| Crystal | System | Theory | Remark | Conversion reaction energy [eV] |
|---|---|---|---|---|
| clean Y₂O₃(111) surface of the bixbyite phase | reaction Y* + GaCl3(g) → [1 Ga in Y's place]* + YCl3(g) at a top Y atom (originally bonded to 5 O), 1.94 nm² slab cell | r2SCAN+rVV10 | not checked against measurements | 1.66 |
| clean (0001) face of hexagonal-phase La₂O₃ | reaction La* + WCl6(g) → [1 W in La's place, with 3 Cl adsorbed]* + LaCl3(g) at a top La atom (originally bonded to 6 O), 1.20 nm² slab cell | RPBE//r2SCAN+rVV10 | not checked against measurements | -5.18 |
| bare bixbyite Sc2O3(111) | reaction Sc* + TiF4(g) → [1 Ti in Sc's place, with 1 F adsorbed]* + ScF3(g) at a top Sc atom (originally bonded to 5 O), 1.67 nm² cell | ωB97M-V//r2SCAN+rVV10 | not checked against measurements | -0.21 |
| bare rutile SnO2(110) | reaction Sn* + 2 B(CH3)3(g) → [2 B in Sn's place, with 2 CH3 adsorbed]* + Sn(CH3)4(g) at a top Sn atom (originally bonded to 5 O), 1.29 nm² cell | rev-vdW-DF2//r2SCAN+rVV10 | not checked against measurements; a state may be metastable; sensitive to the slab's thickness | -3.42 |